First-principles data

Formula	Functional	Remark	Result
interface between vanadium (110) and nickel germanide (011)	r2SCAN+rVV10	this method failed its lab check	ideal work of separation (W_sep) 3.79 J/m2; Wad (capped at 2γ_metal) 3.79 J/m2; contact angle 73 deg
orthorhombic Pd3S (110)/sulvanite-type copper vanadium selenide (110) junction	r2SCAN+rVV10	this method failed a lab check: work of separation	separation work 1.65 J/m2